periclase (MgO), Au_Mg center, charge +2, spin 1/2, about D4h symmetry, nucleus: Au with 6 O at 2.02 to 2.21 Å, part of the defect and with the most spin by HSE06 (remark: transition-metal guests' couplings missed their lab check; the orbital term is left out, and may be large) => A_iso(¹⁹⁷Au) -73.2 MHz, b(¹⁹⁷Au) (A∥ = A_iso + 2b) 17.3 MHz